orthorhombic Al2AuCa(001) surface [Cmcm, No. 63], 10.5 Å film by HSEsol → work function φ 4.18 eV
rhombohedral Al5CuTi [R3m, No. 160], neutral O interstitial, 28-atom cell, from the pure elements by optB88-vdW (remark: doubtful: it includes the strain energy of another functional's geometry) → E_f -3.32 eV
monoclinic CoRhIrRu2 [C2/c, No. 15] by PET-OMat-S (machine-learned potential) → transverse acoustic velocity vT in polycrystalline form 3.441 km/s, Debye temperature (elastic) 478.5 K
orthorhombic Sr2Ba2Se3Te [Pmmm, No. 47] by MACE-MPA-0 (machine-learned potential) → formation enthalpy -1.95 eV atom⁻¹
hexagonal Bi3Au3Ba(0001) surface [P6_3/m, No. 176], 12.0 Å film by WC (remark: doubtful: it includes the strain energy of another functional's geometry) → specific surface energy 0.70 J/m²
K2HfTaO6 [Fm-3m], Rb substituting for K, 1 in 8 by DFT-LDA (remark: doubtful: it includes the strain energy of another functional's geometry) → substitutional energy 0.26 eV
tetragonal Au3Pt12V [P4/mmm, No. 123], neutral missing Pt atom (site 2 of 5), 32-atom cell by r²SCAN → mean radial displacement of the defect's first coordination shell (positive outward) -0.026 Å, max. displacement of host atoms 0.040 Å
tetragonal TcCs2Br4I2(100) surface [I4/mmm, No. 139], 11.7 Å film by GGA-PBEsol → work function φ 5.36 eV